First-principles data

| formula | symmetry | theory | ε_static (polaron model input) |
|---|---|---|---|
| BiNaO₆Te | P312 | DFT-r2SCAN | 8.7 |